Computed values

ωB97X-D3(BJ) gives the gas-phase reaction of Rh(C2H4)2(acac) with HI to give RhH(C2H4)2(acac)I (acac: acetylacetonate) a Hirshfeld charge on the Rh in the first reactant of 0.36 e, a I-H distance (reacting bond in the second reactant) of 1.61 Å, a I-H Mayer bond order (reacting bond in the second reactant) of 0.99 and a Hirshfeld charge on the I in the second reactant of -0.06 e.

ωB97X-D3(BJ) gives the gas-phase activation of CH4 by Rh(Me-amd)(CO) to give the oxidative addition product RhH(Me-amd)(CH3)(CO) (Me-amd: N,N'-dimethylacetamidinate) a Hirshfeld charge on the Rh in the first reactant of 0.21 e, a C-H distance (reacting bond in the second reactant) of 1.10 Å, a C-H Mayer bond order (reacting bond in the second reactant) of 1.00 and a Hirshfeld charge on the C in the second reactant of -0.17 e.